With r2SCAN, we obtain for orthorhombic CoPSe (Pbca, no. 61) an optical permittivity ε_opt of 18.7, an ε_ionic of 3.68, a real part of the refractive index of 4.32, a linear birefringence of 0.019, a R (below Eg) of 0.390 and an electronic polarizability volume of 9.01 Å³ per formula unit.
Calculations on Ca2ZrVO6 (P21/c) with r²SCAN+U and HSE06 yield an optical permittivity ε_opt of 4.73, an ε_ionic of 57.6, a real part of the refractive index of 2.17, a linear birefringence of 0.055, a R (below Eg) of 0.137 and an electronic polarizability volume of 15.7 Å³ per formula unit.
With r²SCAN and r²SCAN+rVV10, we obtain for orthorhombic K₂P₂S₆ (Immm, no. 71) an optical permittivity ε_opt of 4.04, an ε_ionic of 3.17, a real part of the refractive index of 2.01, a linear birefringence of 0.231, a R (below Eg) of 0.113 and an electronic polarizability volume of 30.2 Å³ per formula unit.
With r²SCAN and r²SCAN+rVV10, we obtain for ZnC6H2O4N2·2H2O (P-1) an optical permittivity ε_opt of 2.95, an ε_ionic of 1.87, a real part of the refractive index of 1.72, a linear birefringence of 0.401, a R (below Eg) of 0.070 and an electronic polarizability volume of 18.0 Å³ per formula unit.